First-principles data

formula, case, theory, remark, result
free-standing (111) slab of polar orthorhombic (Pca21) Hf0.5Zr0.5O2 with 4 cation layers, "[001] polar axis, Hf and Zr on alternating atomic planes, coverage per 45 Å² of 1 OH⁻ (positive face) and 1 H⁺ (negative face)", r2SCAN+rVV10, not checked against measurements, mean bond length of oxygen with 2 cation neighbours on the positively polarised face 2.02 Å; mean Bader partial charge on oxygen atoms bridging 2 cations at the face toward which the polarization points -1.28 e; mean bond length of oxygen with 3 cation neighbours on the positively polarised face 2.18 Å; mean Bader partial charge on oxygen atoms bridging 3 cations at the face toward which the polarization points -1.33 e; mean bond length of oxygen with 4 cation neighbours on the positively polarised face 2.19 Å; mean Bader partial charge on oxygen atoms bridging 4 cations at the face toward which the polarization points -1.35 e
full-Heusler LiRhGa2, geometry optimized at the r²SCAN level, r2SCAN + Boltzmann transport with a constant mean free path, this method missed its lab check, apparent carrier conc. n_Hall at 295 K (from magnitude of avg. R_H) 11.0 ×10²² cm⁻³; Hall mobility per nm of mean free path at 295 K 0.694 cm²/Vs
removal of one neutral bromine atom from gaseous CrBr3⁻ to leave CrBr2⁻, -, ωB97M-V//ωB97X-D3(BJ), not checked against measurements, fragmentation energy at 0 K 3.36 eV
AlMe2Cl adsorbed on β-Si3N4(10-10) with 4.5 NH2 and 4.5 NH per nm², "molecular adsorption, coverage 0.76 nm⁻²", r2SCAN+rVV10, -, "adsorption-induced deformation energy of the surface 0.49 eV; E_def(adsorbate) 0.63 eV; adsorbate-slab interaction energy, excluding deformation energies -3.09 eV; non-local van der Waals contribution to the adsorption energy -0.35 eV"